GaN (gallium nitride), Be on the Ga site neighboring Ca on the Ga site, charge -1, spin 1/2, about C1 symmetry, nucleus: Ga with 4 N at 1.92 to 1.96 Å, 1.96 Å from the atom with the most spin by DD-PBE0 on HSE06 geometries (remark: the isotropic part lacks core polarization) -> gallium-69 contact hyperfine constant -91.1 MHz, dipolar hyperfine coupling T(⁶⁹Ga) (A∥ = A_iso + 2T) -1.27 MHz
β-gallium oxide (C2/m, #12), Cl on the O site neighboring Li on the Ga site, charge +1, spin 1, on the Ga site with 4 O at a mean 1.84 Å and the O site with 3 Ga at a mean 1.91 Å, about Cs symmetry, nucleus: Ga with 4 O at 1.82 to 1.89 Å, 1.89 Å from the atom with the most spin, mean of 2 alike by HSE06 (remark: the isotropic part lacks core polarization) -> gallium-69 contact hyperfine constant -36.4 MHz, dipolar hyperfine coupling T(⁶⁹Ga) (A∥ = A_iso + 2T) 0.62 MHz